formula & symmetry & case & theory & formation energy from the elements [eV atom⁻¹] & experiment \\
\hline
Tl$_{2}$ZnSe$_{2}$ & C2/m & spin-restricted & r2SCAN+rVV10 & -0.5 & - \\
FeN2 & Pnnm & - & PBE & 0.2 & - \\
RbIrF$_{7}$ & R3 & - & r2SCAN & -1.9 & - \\
RbTaO3 & Pm-3m & - & r2SCAN & -2.8 & - \\
PtIBr & P3m1 & - & r2SCAN+D4 & -0.2 & - \\
LaAgZnAs$_{2}$ & P3m1 & - & r2SCAN+rVV10 & -0.8 & - \\
NaMnCrCl$_{6}$ & R3 & - & PBE & -1.3 & - \\
CsInBr$_{2}$ & Amm2 & - & r2SCAN+rVV10 & -1.4 & - \\
NaLuF4 & P3 & - & r2SCAN & -4.0 & - \\
ThFeSi & I4$_{1}$md & - & r2SCAN & -0.4 & - \\
BaBi$_{2}$O$_{4}$ & C2/m & - & r2SCAN & -1.7 & - \\
CsRbCr$_{2}$Cl$_{6}$ & P4/mmm & - & r2SCAN+rVV10 & -1.9 & - \\
PaSe$_{2}$Cl & P2$_{1}$/m & - & optB86b-vdW & -1.5 & - \\
double perovskite Ca$_{2}$LuNbO$_{6}$ & - & - & PBE & -3.1 & - \\
Li$_{3}$Cr$_{2}$O$_{5}$ & P$\bar{1}$ & - & r2SCAN+U & -2.3 & - \\
NaMn$_{2}$SbSe & I4mm & - & r2SCAN & -0.6 & - \\
OsBe$_{2}$ & P$\bar{6}$2m & spin-restricted & PBE & 0.1 & - \\
Ta$_{5}$OsB$_{4}$ & P4/m & - & PBE & -0.6 & - \\
ordered Ga$_{0.5}$Al$_{1.5}$O$_{3}$ & Pc & - & PBE & -2.7 & - \\
KNaNi$_{2}$O$_{4}$ & C2/m & - & r2SCAN+U & -1.3 & - \\
BaAl$_{2}$Te$_{4}$ & P4/nbm & - & HSEsol & -1.1 & - \\
K$_{2}$NaLaP$_{2}$ & Ibam & - & r2SCAN & -0.8 & - \\
NaNiH3 & Pm-3m & - & r2SCAN & -0.2 & - \\
NaIO$_{4}$ & P2$_{1}$/c & - & PBEsol & -0.7 & NaIO4 (I41/a): formation enthalpy = -429.3 kJ/mol, or -0.7416 eV/atom (298.15 K) \\